Computed values

According to r2SCAN + SOC, NdKTe2 (R-3m) has an intrinsic σ/τ along the a axis at 600 K of 4.6e-05 ×10¹⁸ per Ω m s, an intrinsic σ/τ along the a axis at 900 K of 0.0048 ×10¹⁸ per Ω m s, a ratio of c-axis electrical conductivity to relaxation time at 600 K without doping of 1.5e-05 ×10¹⁸ per Ω m s and a ratio of c-axis electrical conductivity to relaxation time at 900 K without doping of 0.0016 ×10¹⁸ per Ω m s.